Simulation summary

Crystal	Space group	System	Functional	Remark	Result	expt.
BaSrFe₂O₆	#123	shear strain of +2.25% between the [001] and [100] directions	r²SCAN	-	avg. NN distance r_NN 2.087 angstrom; minimum first-shell distance around Ba 2.748 angstrom; first-shell Ba bond distance (max.) 2.824 angstrom	-
TaCuAl	#74	-	MACE-MPA-0 (machine-learned potential)	-	formation energy from the elements -0.29 eV/atom	-
InSb	Cmcm	-1% biaxial strain in the (010) plane	LDA	-	theoretical energy band gap 0.00 eV	unstrained InSb (ZnS type, F-43m): band gap 0.17 eV (298 K)
Sc₂Fe₂CoAl	#12	ε_biax = +2% in the (100) plane	TM	-	DOS within ~0.2 eV of E_F 0.749 states/eV per atom; spin polarization near the Fermi level -9.63 %; max. atomic spin moment m_s 1.766 μ_B	-
Ni₃Ag₆Sn₂Bi	#156	-	r²SCAN	-	V/N 17.6 Å3/atom	-
CdIrF₆	#148	-	HSE06	-	V/N 15.2 Å3/atom	-
Ga3PAsSb	P3m1	P3m1 order with 33% unlike pairs	PBEsol	-	V/N 23.7 Å3/atom	-
In2Ga3AlAs6	P1	-	r²SCAN	-	mass per unit volume 5.155 g/cm³; avg. NN distance r_NN 2.492 angstrom; lattice parameter along the a axis 8.232 angstrom; unit-cell parameter b 8.233 angstrom; c-axis length 9.173 angstrom	-
AuGa2	Fm-3m	-	PET-OMAD-S (machine-learned potential)	-	shear modulus (VRH average) 11.71 GPa; aggregate Young's modulus Y (VRH) 33.59 GPa; elastic constant C11 92.97 GPa; elastic constant C12 80.07 GPa; elastic constant C44 17.45 GPa; isotropic Poisson ratio (VRH) 0.434	-
Y4HfZr3O14	R-3m	-	PBE0@PBE	-	theoretical lowest direct bandgap 5.444 eV	-
Cd₈SeS₃Te₄	#6	2 GPa	HSE06	-	lattice parameter along the a axis 7.555 angstrom; unit-cell parameter b 4.361 angstrom; c-axis length 14.52 angstrom; mass per unit volume 5.585 g/cm³; avg. NN distance r_NN 2.628 angstrom; minimum first-shell distance around S 2.514 angstrom	-
Al₂Ga₂N₃As	#156	-	r²SCAN	-	lattice parameter along the a axis 3.329 angstrom; c-axis length 11.18 angstrom; mass per unit volume 4.804 g/cm³; avg. NN distance r_NN 1.971 angstrom; minimum first-shell distance around As 2.299 angstrom; first-shell As bond distance (max.) 2.456 angstrom	-
Mn₂AgAl₃	#123	-3% strain applied along the [001] axis	SCAN+rVV10	-	magnetic moment 0.83 μB/atom	-
Nb5CuAl4	P4/mmm	-	SevenNet-l3i5 (machine-learned potential)	-	frequency of the lowest Γ-point optical mode (negative values denote imaginary frequencies) 52.57 cm⁻¹	-
Cr₃Al₂B₂	#65	-	PBEsol+DMFT	not the ground state	long-time d-shell moment in the paramagnet (maximum over sites) 2.499 μ_B; instantaneous d-shell moment (maximum over sites) 2.975 μ_B	-
OsNiF6	R-3	-	r²SCAN	-	V/N 12.2 Å3/atom	-